DFT results

an O vacancy with added H near the interface of amorphous SiO2 on amorphous InGaZnO4 (model 2), 3.2 Å into the amorphous InGaZnO4 from interface 1 | hybrid DFT (HSE06) (remark: one site in one model; a nearby site is lower; a lower state of another sort isn't counted; a lower structure may be missing; the passivant doesn't stay bonded at the defect; includes a wider rearrangement of the stack; not checked against measurements) | energy gain on capture of a free H atom (positive if bound) without change of the charge state +2 2.94 eV
H-decorated O vacancy near the interface of amorphous Al₂O₃ on amorphous In₃GaZn₂O₈, at a depth of 0.6 Å in amorphous In₃GaZn₂O₈ from interface 2 | HISS (remark: one site in one model; a lower structure may be missing; the passivant doesn't stay bonded at the defect; not checked against measurements) | binding energy of H relative to a free H atom (positive if bound), Fermi level at the VBM of amorphous In₃GaZn₂O₈ 5.33 eV | binding energy E_b referenced to an isolated H atom, positive for a bound state, for the Fermi level at the middle of the amorphous In₃GaZn₂O₈ band gap 3.74 eV
a Si dangling bond (backed by two O and one Si) with added H near the interface of SiO2 on Si(001) (model 2), 0.9 Å into the amorphous SiO2 from interface 1 | HISS (remark: one site in one model; a nearby site is lower; a lower state of another sort isn't counted; a lower structure may be missing; the same calculation in HSE06 missed its lab check) | energy gain on capture of a free H atom (positive if bound) without change of the charge state 0 3.81 eV
O vacancy with added H near the interface of SiO2 on the polar faces of 4H-SiC, 0.9 Å deep in amorphous SiO₂ measured from interface 1, SiO₂ on the (0001) Si face of 4H-SiC | DFT (r2SCAN) (remark: one site in one model; the passivant doesn't stay bonded at the defect; not checked against measurements) | energy gain on capture of a free H atom (positive if bound) without change of the charge state +2 1.62 eV | energy gain on capture of a free H atom (positive if bound) without change of the charge state 0 2.31 eV | energy released on binding a free H atom with the Fermi level in the middle of the 4H-SiC band gap 2.31 eV | BE w.r.t. free H atom (positive = bound, E_F at 4H-SiC CB edge) 2.74 eV
tin substituting for indium together with added hydrogen near the amorphous HfO₂/amorphous In₃GaZn₂O₈ interface, at a depth of 3.1 Å in amorphous In₃GaZn₂O₈ from interface 1 | hybrid DFT (HSE06) (remark: one site in one model; not checked against measurements) | binding energy of H relative to a free H atom (positive if bound), Fermi level at the VBM of amorphous In₃GaZn₂O₈ 4.80 eV | binding energy E_b referenced to an isolated H atom, positive for a bound state, for the Fermi level at the middle of the amorphous In₃GaZn₂O₈ band gap 3.67 eV | energy required to remove the H atom to a free atom, with the Fermi level at the CBM of amorphous In₃GaZn₂O₈ 2.53 eV
arsenic dangling bond (backed by two gallium atoms and one indium atom) with added hydrogen near the interface of In₀.₅Ga₀.₅As(110) with Al₂O₃, 0.6 Å beneath interface 1 in In₀.₅Ga₀.₅As, upper (110) In₀.₅Ga₀.₅As–Al₂O₃ interface | hybrid DFT (HSE06) (remark: one site in one model; the defect moves or rebonds away from this site; a lower structure may be missing; not checked against measurements) | energy gain on capture of a free H atom (positive if bound) without change of the charge state 0 2.14 eV | E_b vs. free H atom (E_F = E_V of In₀.₅Ga₀.₅As, positive when bound) 2.14 eV | hydrogen binding energy referenced to the isolated atom (Fermi energy at the center of the In₀.₅Ga₀.₅As bandgap, positive if favorable) 1.88 eV | E_b vs. free H atom (E_F = E_c of In₀.₅Ga₀.₅As, > 0 if bound) 1.62 eV
Ga dangling bond (backed by three N) with added H near the interface of SiO2 on the polar faces of GaN, 0.7 Å deep in GaN, interface 1, Ga-face (0001) GaN/SiO₂ | HISS (remark: one site in one model; a lower structure may be missing; not checked against measurements) | energy gain on capture of a free H atom (positive if bound) without change of the charge state 0 3.46 eV | hydrogen binding energy referenced to the isolated atom (Fermi energy at the center of the GaN bandgap, positive if favorable) 2.01 eV | E_b vs. free H atom (E_F = E_c of GaN, > 0 if bound) 3.46 eV
Al on In's site with added H near the interface of amorphous Al2O3 on bixbyite In2O3(001), 3.7 Å into the bixbyite In2O3 from interface 1 | HISS (remark: one site in one model; not checked against measurements) | hydrogen binding energy relative to the gas-phase atom (Fermi level at the valence-band maximum of In₂O₃ in the bixbyite structure, positive if favourable) 5.81 eV | E_b vs. free H atom (E_F = E_v + E_g/2 in bixbyite In₂O₃, > 0 if bound) 4.04 eV | energy released on binding a free H atom with the Fermi level at the bottom of the conduction band of bixbyite In₂O₃ 2.26 eV
H-decorated O vacancy near the interface of amorphous Al₂O₃ on amorphous InGa₃Zn₂O₈, at a depth of 0.4 Å in amorphous Al₂O₃ from interface 2 | hybrid DFT (HSE06) (remark: one site in one model; includes a wider rearrangement of the stack; not checked against measurements) | energy gain on capture of a free H atom (positive if bound) without change of the charge state +1 4.03 eV
an O vacancy with added H near the interface of amorphous HfO2 on amorphous InGa3Zn2O8, 0.7 Å into the amorphous InGa3Zn2O8 from interface 1 | hybrid DFT (HSE06) (remark: one site in one model; includes a wider rearrangement of the stack; the passivant doesn't stay bonded at the defect; not checked against measurements) | energy gain on capture of a free H atom (positive if bound) without change of the charge state +1 3.45 eV